Formula, Space group, Case, Functional, Remark, Result
"chlorine-passivated (2×1) reconstruction of the germanium (001) surface, outside the reaction site", -, "reaction Br* + H* → HBr(g) (recombinative desorption) at the two atoms of one dimer (Ge-Br and Ge-H), 2.56 nm² surface cell", RPBE//r2SCAN+rVV10, r2SCAN+rVV10 missed its lab check on barriers, "activation barrier 1.29 eV; reverse barrier (from the adsorbed products) 0.09 eV; overall barrier (largest rise from any state to a later one, desorption included) 1.32 eV"
ZnTe, F-43m, "H on Te's site, charge +1, H relaxed off the site, like an interstitial beside a vacancy, no free-carrier scattering", r2SCAN + T-matrix and Boltzmann transport, this method missed its lab check on dopants that give free carriers; the defect's scattering is probably a little low, threshold defect concentration (lowering the lattice thermal conductivity at 300 K by 10%) 4.7e+18 cm⁻³; threshold defect concentration (lowering the lattice thermal conductivity at 300 K by 50%) 5.8e+19 cm⁻³
"amorphous multicomponent oxide with In, Ga and Zn cations in a mole ratio of 1:4:1", -, "O atom (bonded to 3 Ga; 2.00 Å from the defect) at an O vacancy holding one H (charge -1; as H on metal; the missing O was bonded to 3 Ga; nearest metals Ga at 1.5 Å, Ga at 2.1 Å, Ga at 2.4 Å, Ga at 3.7 Å and Ga at 3.8 Å)", r²SCAN, "such values missed their lab check; a learned potential made the glass; metals trap two of the electrons, and in HSE06 such forms are almost never as stable as charge +1", quadrupole coupling C_Q of ¹⁷O 5.81 MHz; field-gradient asymmetry η 0.22
CH₃NC(CH₃)NCH₂/RuAl(110) with mixed Al/Ru termination, -, -, rev-vdW-DF2, this method missed its lab check on binding energies, harmonic free energy of adsorption at 10 Pa (200 °C) -1.68 eV; harmonic free energy of adsorption at 10 Pa (300 °C) -1.38 eV; harmonic free energy of adsorption at 10 Pa (400 °C) -1.08 eV